At the vdW-DF-cx level, NbMoNi2Al4 (P-4m2) shows a DOS near EF (about ±0.4 eV) of 0.851 states/eV per atom.
At the DFT-HSE06 level, InGa2AlO6 (R-3) shows a theoretical minimum direct band gap of 4.686 eV and a hole conductivity effective mass (directional harmonic mean) of 1.715 m0.
According to revTPSS, a (100)-oriented surface of Rb2PdSe2 (Immm) (film thickness 7.6 Å) has a theoretical minimum direct band gap of 0.531 eV.
According to DFT-PBEsol, a (11-20)-oriented surface of Ta2Nb2CN3 (P-3m1) (film thickness 4.6 Å) has a work function of 4.16 eV.
According to DFT-HSE06, neutral V_Mo in TaW2Mo (F-43m) (supercell size: 32 atoms) has a DOS near EF (about ±0.4 eV) of 0.471 states/eV per atom.
At the DFT-HSE06 level, neutral V_O (site 3 of 4) in α-NbO2 (supercell size: 48 atoms) shows a theoretical maximum gap around the Fermi energy of 1.188 eV and a theoretical energy gap between occupied and unoccupied states of 1.188 eV. In experiments on undoped NbO2 (I41/a), the band gap is 0.88 eV.
According to WC, a (100)-oriented surface of MnNi2Zn (I4/mmm) (film thickness 5.6 Å) has a magnetic moment per atom of 1.18 Bohr magnetons per atom.
According to DFT-r2SCAN, a (11-20)-oriented surface of PdNiCu2 (R-3m) (film thickness 7.8 Å) has a work function of 4.53 eV.
At the r2SCAN+D3(BJ) level, Ca_Ta (site 2 of 2) in 6R-TaSe2 (sublattice concentration 1/8) shows a unit-cell edge length a of 3.540 Å, a c of 37.51 Å, an average bond length at the dopant site (6 nearest neighbors) of 2.764 Å and a volume change per atom of 3.359 %.
At the DFT (LDA) level, F_Cl in Cs2NbClI5 (I4mm) (sublattice concentration 1/4) (remark: doubtful: it includes the strain energy of another functional's geometry) shows a substitution energy E_sub of -1.67 eV.
At the PBEsol+DMFT level, a (001)-oriented surface of ScCr2Te4 (C2/m) (film thickness 18.4 Å) shows a largest persistent d-electron local moment in the paramagnet of 4.294 Bohr magnetons and a highest instantaneous on-site magnetic moment of the d electrons of 4.383 Bohr magnetons.
At the r2SCAN+SOC level, neutral Te_Ge in PdGeTe (P2_13) (supercell size: 24 atoms, reference: pure elements) (remark: doubtful: it includes the strain energy of another functional's geometry) shows a defect formation enthalpy ΔHf of 0.11 eV.
According to DFT-HSE06, neutral Zn_Ga (site 2 of 2) in ordered Mg2.5Zn0.5Ga2 (P4/mmm) (supercell size: 40 atoms) has a DOS near EF (about ±0.4 eV) of 0.305 states/eV per atom.
According to DFT-HSE06, Ca_Y in YVO4 (Cmcm) (Ca doping level: 25%) has a theoretical maximum gap around the Fermi energy of 4.896 eV and a theoretical energy gap between occupied and unoccupied states of 0.000 eV. In the lab, undoped YVO4 (I41/amd) shows an optical gap of 4.0 eV (absorption edge, approximate).
According to r2SCAN+rVV10, Hf4Ti4NiPd3 (Pm) has an atomic volume of 17.7 Å3/atom.
At the DFT-r2SCAN level, a (110)-oriented surface of chalcopyrite GaAs0.5Sb0.5 (film thickness 6.3 Å) shows an EA of 4.69 eV.
At the r2SCAN+rVV10 level, a sheet of InRhBr6 (C2) (2 layers) shows a VBM depth below vacuum of 6.83 eV.
At the DFT-HSE06 level, Te substituting for P in Hg2SnSiP4 (I-4) (1 in 16) shows a theoretical maximum gap around the Fermi energy of 0.957 eV and a theoretical energy gap between occupied and unoccupied states of 0.000 eV.
According to WC, neutral V_Y in RbLi2YCl6 (R-3) (supercell size: 40 atoms) has a net μ_spin per cell of 3 Bohr magnetons and a max. atomic spin moment ms of 0.455 Bohr magnetons.
At the WC level, a (001)-oriented surface of Nb2Mo (I4/mmm) (film thickness 14.6 Å) shows a DOS near EF (about ±0.2 eV) of 1.041 states/eV per atom.
According to DFT-PBEsol, Mn_Mg in MgLaAu4Zn2 (R-3m) (sublattice concentration 1/4) has a substitution energy E_sub of 1.33 eV.
According to PET-OMat-S (machine-learned potential), Sn substituting for Ga (next to 3 As and 1 P) in Ga3Al3P2As4 (Pmm2) (1 in 6) has a substitution energy E_sub of 1.07 eV.
At the DFT-PBEsol level, a film with its surfaces parallel to the (10-10) planes of Zr6AlAs2 (approximately 13 Å thick, indexed in the ordered unit cell, with Sc on the outermost Zr sites) shows a mean nearest-neighbor separation of 2.728 Å, a thickness d from the bottommost to the topmost atom of 11.05 Å and a first-neighbor distance from a substitutional site to the film's host atoms of 2.731 Å.
At the DFT (LDA) level, Zr4NiZn3 (P4/mmm) shows a theoretical E_gap of 0.00 eV.